Simulation summary

According to transition-state theory on HSE06-D3(BJ)//r2SCAN+rVV10, tricarbonyl(trimethylenemethane)ruthenium adsorbed on a full inhibitor layer of butyltrihydroxysilane (bound by Si(nBu)(OH)3 → SiC4H11O3* + H*; 2.8 per nm²), less one molecule per cell, on methylated a-SiO2 slab modeling SiOCH, bearing 2.8 Si-CH3 groups and 1.4 OH groups per nm² (simulation cell cross-section 1.45 nm²) (remark: not checked against measurements; one patch of a glass that a learned potential made; the slab may have a lower form; with estimated vibrations) has a Arrhenius activation energy of molecular desorption (250 °C) of 0.70 eV, a log10 of the rate constant of molecular desorption in s⁻¹ (150 °C) of 9.2, a log10 of the rate constant of molecular desorption in s⁻¹ (250 °C) of 10.8 and a log10 of the rate constant of molecular desorption in s⁻¹ (350 °C) of 11.9. At the RPBE level, Ag5 cluster on W(110) (putative global minimum, unreacted with the surface) (remark: the same calculation in r2SCAN+rVV10 missed its lab check) shows a binding energy per atom against isolated adatoms (positive if bound) of 0.01 eV, an energy to detach one atom as an isolated adatom of 0.02 eV, an energy per atom relative to the bulk metal of -0.31 eV, a binding energy per atom against free atoms (positive if bound) of 2.33 eV and an energy to split into adsorbed clusters of 3 and 2 atoms of 0.02 eV. At the r²SCAN level, Cl substituting for Mo at the coincidence interface of tetragonal MoSi2(110) with Ta-terminated WC-type TaN(0001) (one solute atom per 0.71 nm², matched at 4:9 surface cells, rotated by 0.1°, TaN strained by 2.8% and 2.5%) (remark: this method missed its lab check; an idealized interface, with no sites tried inside the TaN; the host has moments that may be an artifact; the conductor would break within itself first) shows a Rice-Wang change in the work of separation per solute atom (negative if embrittling) (solute on the MoSi2 fracture surface) of -3.55 eV and a change in the work of separation per area (solute on the MoSi2 fracture surface) of -0.80 J/m². According to r²SCAN, In dopant at the fcc-Cu Σ17[001](410) STGB (solute coverage of one atom per 0.79 nm²) (remark: only its sign was checked against measurements) has a Rice-Wang change in the work of separation per solute atom (negative if embrittling) (solute at its most stable site on either fracture surface) of -0.21 eV and a change in the work of separation per area (solute at its most stable site on either fracture surface) of -0.04 J/m². According to optB88-vdW//rev-vdW-DF2, CdI2-type cobalt dioxide (remark: not checked against measurements; has imaginary modes; open d shells are described poorly without a U) has an energy of formation of -1.07 eV per atom. At the RPBE//rev-vdW-DF2 level, an adlayer of ScCp on Al/Sc-terminated Al3Sc(111) (cell cross-section 2.03 nm^2) (remark: not checked against measurements; the surface itself rearranges; at best metastable in rev-vdW-DF2) shows a mean formation energy per adsorbate (4.9 per nm², against Sc(s), CH4(g) and H2(g)) of 5.86 eV. According to DLPNO-CCSD(T)/CBS//B3LYP-D4 plus ωB97M-V/SMD solvation, the formation of Ta(O)(OH)2(OC(O)(CH3)) and Ta(O)(OH)3 from Ta(O)(OH)2(OTa(O)(OH)2) and CH3COOH in water (pure water as a continuum only, non-dissociated solutes at 1 mol/L) (remark: checked against only a few measurements) has a Gibbs energy of reaction at 25 °C of 31.2 kJ/mol. At the r2SCAN-D4/SMD//B3LYP-D4 with 12 explicit outer waters level, the reaction [Mo(OH)(H2O)5]²⁺ ⇌ [Mo(OH)2(H2O)4]⁺ + H⁺ in aqueous solution (remark: the same calculation in ωB97M-V/SMD missed its lab check; the method's mean absolute error on like measurements is 2.6 log units) shows a pKa at 25 °C of 3.1. At the HSE06 (partly with r2SCAN force constants) + T-matrix and Boltzmann transport level, F at the C position (F_C) in 4H-silicon carbide (space group P63mc, No. 186) (4H, hexagonal carbon site, +3 charge state, electron-phonon scattering neglected, isotropic average) (remark: the same calculation in r2SCAN missed its lab check on dopants that give free carriers; the defect's scattering is probably a little low; rough, as a distortion around the defect is nearly unstable) shows a lattice thermal conductivity at 300 K (1e17 defects/cm³) of 468 W/(m K), a lattice thermal conductivity at 300 K (1e18 defects/cm³) of 445 W/(m K), a lattice thermal conductivity at 300 K (1e19 defects/cm³) of 359 W/(m K) and a lattice thermal conductivity at 300 K (1e20 defects/cm³) of 192 W/(m K). According to r²SCAN, a Zn atom (bonded to 4 O; 3.78 Å from the defect) at an O vacancy holding two H (charge 0; as two H on metals; the missing O was bonded to 1 In, 2 Ga and 1 Zn; nearest metals Zn at 1.9 Å, Ga at 2.0 Å, In at 2.2 Å, Ga at 3.0 Å and Ga at 3.2 Å) in amorphous 1:2:1 indium-gallium-zinc oxide (remark: such values missed their lab check; a learned potential made the glass; includes a lasting rearrangement of the glass) has a quadrupole coupling C_Q of ⁶⁷Zn of -11.2 MHz and a field-gradient asymmetry η of 0.43. According to r²SCAN, Al at the Σ5 (310)[001] symmetric tilt grain boundary in fcc Ir (1.07 solute atoms per nm²) (remark: this method missed its lab check) has a segregation energy from its most stable site in bulk Ir (negative if bound) (most stable site) of -0.18 eV. According to PBEsol, W at the Co position (W_Co) in fluorite-type cobalt disilicide (remark: not checked against measurements) has a lowest principal value of the elastic dipole (positive if it expands the crystal) of 3.6 eV, a middle principal value of the elastic dipole (positive if it expands the crystal) of 16.9 eV and a highest principal value of the elastic dipole (positive if it expands the crystal) of 16.9 eV. According to r2SCAN+rVV10//rev-vdW-DF2, the reaction dmpd* + O* → CH3C(CH)CHC(CH2)CH3* + OH* on Ru(0001) (dmpd: 2,4-dimethylpentadienyl) (remark: the same calculation in rev-vdW-DF2 missed its lab check) has an activation barrier from the separately adsorbed reactants of 1.54 eV. In experiments on AlN (wurtzite, P63mc), the defect level above the valence band is 740 meV (film, for Zn, acceptor, photoluminescence). According to HSE06, Zn at the Al position (Zn_Al) in wurtzite aluminum nitride (N↑ − N↓ equivalent to 1 μB at q = 0 and 0 μB at q = -1) has a transition level above valence band (0/-1) of 0.89 eV and a transition level below conduction band (0/-1) of 4.70 eV. According to rev-vdW-DF2, the reaction cyclo[C(CCH3)CCHCHCH]* → cyclo[C(CCH2)CCHCHCH]* + H* on Si-terminated NiSi2(111) (remark: this method missed its lab check) has an activation barrier from the adsorbed reactant of 1.18 eV. At the B3LYP-D4/C-PCM level, the intermediate in the aqueous oxidation of the Si-H bond of SiH(SiH3)2-H (a cluster model of silicon) by ClO⁻ (3 further explicit waters, etchant at 1 mol/L, multistep oxidation; at this point: adduct) shows a Si-H distance (bond to the leaving group) of 1.556 Å, a Si-O distance (new bond) of 2.052 Å and an angle between the new bond and the bond to the leaving group of 175 degrees.